Simulation summary

amorphous InGaZnO4 of low density (5.24 g/cm³), 10 O atoms (those within 4 Å of the defect) at an O vacancy (charge 0; the missing O was bonded to 1 In and 2 Zn; nearest metals Zn at 1.6 Å, In at 1.8 Å, Zn at 2.1 Å, Zn at 3.8 Å and In at 4.0 Å) | r²SCAN (remark: not checked against measurements; a learned potential made the glass) | mean initial-state O 1s core-level shift (CLS) in binding energy vs. the same atoms without the defect 0.05 eV
the product complex of the gas-phase ligand exchange Ni(CH2CHCH2)Cp + SiH2Cl2 → NiHCp + SiHCl2CH2CHCH2, singlet | ωB97X-D3(BJ) | r(Si–C) for the bond made in the reaction 1.86 Å | MBO of the Si–C bond that forms in the reaction 1.08